DFT results

When a (11-20)-oriented surface of GaHRbSb [P3m1] (8.7 Å slab) is calculated with HISS, the calculated band gap is 2.16 eV.
We ran r2SCAN-L on a neutral nickel vacancy defect in Ni4P2Yb [P42/mnm] (simulation box of 28 atoms) and found that its density of states within about 0.4 eV of the Fermi level is 0.707 states/eV per atom.
When Mn substituting for Cu in ZrCuGa [Pnma] (1 in 8) is calculated with r²SCAN, the lattice constant a is 6.526 Å, the lattice constant b is 4.160 Å, the lattice constant c is 7.280 Å, the mean distance from the doped site to its 10 nearest neighbours is 2.784 Å and the change in volume per atom is 0.739 %.
When a (0001) film of Ni2Sn3 (about 12 Å thick) is calculated with LDA (remark: doubtful), the density of states within about 0.2 eV of the Fermi level is 0.500 states/eV per atom.
We ran HSE03 on CuF6Sb [R-3] and found that its largest spin moment on one atom is 0.001 μB.
We ran HISS on the (001) surface of Au3Ag4 [C2/m] (12.5 Å film) and found that its calculated band gap is 0.00 eV.
When MgO7Zn6 [Cm] is calculated with HSE06, the calculated widest gap near the Fermi level is 2.691 eV and the calculated gap between filled and empty levels is 2.691 eV.
When BaGeZn [Cmcm] is calculated with EV93, the calculated band gap is 0.00 eV.
We ran optB88-vdW on indium at the tin position in NiSbSn [R-3m] (12.5% In substitution) and found that its density of states within about 0.4 eV of the Fermi level is 0.506 states/eV per atom.
We ran SOGGA on a (1 1 0)-oriented surface of IrNbTiV [F-43m] (8.7 Å slab) and found that its density of states within about 0.2 eV of the Fermi level is 1.058 states/eV per atom.
We ran HSE12s on a neutral In-on-Ru antisite in Y2RuIn3 [P63/mmc] (36-atom cell) and found that its density of states within about 0.4 eV of the Fermi level is 0.398 states/eV per atom.
We ran PET-OMat-S (machine-learned potential) on C6Hf2Ta6V [Immm] and found that its volume is 13.3 Å³ per atom.